compound	space group	case	functional	remark	¹⁷O hyperfine coupling (Axx + Ayy + Azz)/3 [MHz]	anisotropic part b of the ¹⁷O hyperfine interaction (A∥ = a_iso + 2b) [MHz]	¹⁷O quadrupolar coupling constant CQ [MHz]	spin-up minus spin-down electron count in the atom's Voronoi cell [electrons]
α-quartz SiO2	P3221	Sn on Si's site, charge -1, spin 1/2, about C1 symmetry, nucleus: O with 1 Si at 1.57 Å and 1 Sn at 1.99 Å, 1.99 Å from the atom with the most spin	PBEsol on HSE06 geometries	a lower, rearranged state exists	-49.4	-3.24	-4.97	0.025